Calculated properties

With DFT-r2SCAN, we obtain for Zn at the (10-11)[1-210] symmetric tilt grain boundary in hcp Ru (substituting for Ru, 7.6 solute atoms per nm²) a shortest Zn-Ru contact of 2.52 Å, a minimum Zn–Zn separation of 2.70 Å, a Bader-analysis charge state of the zinc solute (negative = electrons gained) of 0.25 e and a GB expansion along the plane normal, referenced to the clean GB of -0.09 Å.
Calculations on Zn on the Ru site at the Σ3 (112)[1-10] symmetric tilt grain boundary of CsCl-type RuAl (2.29 solute atoms per nm²) with DFT-r2SCAN yield a shortest Zn-Ru contact of 2.57 Å, a shortest Zn-Al contact of 2.62 Å, a Bader-analysis charge state of the zinc solute (negative = electrons gained) of -0.20 e and a GB expansion along the plane normal, referenced to the clean GB of 0.00 Å.